Simulation summary

r²SCAN+rVV10 gives Cs6ScS4 (P63mc) a B_0 of 17 GPa.